Simulation summary

According to BLYP, Mo substituting for In in CuAu-ordered CuInS2 in P-4m2 (1 in 8) has a total spin moment per cell of 1 Bohr magnetons and a highest spin magnetic moment among all atomic sites of 0.721 Bohr magnetons.
At the rev-vdW-DF2 level, Pt substituting for Mg (site 1 of 2) in beta-MgMoO4 in C2/m (1 in 8) shows a total spin moment per cell of 1.999 Bohr magnetons and a highest spin magnetic moment among all atomic sites of 1.244 Bohr magnetons.